First-principles data

- palladium zinc boride (Pd₆Zn₂B) (Fm3̄m): derived from r2SCAN and from the RPA on formation and cohesion (on r2SCAN's orbitals) −ΔHf per unit volume (RPA) 5.06 kJ/cm³
- BNi₆Si₂ (P6̄2m): derived from r2SCAN and from the RPA on formation and cohesion (on r2SCAN's orbitals) −ΔHf per unit volume (RPA) 5.96 kJ/cm³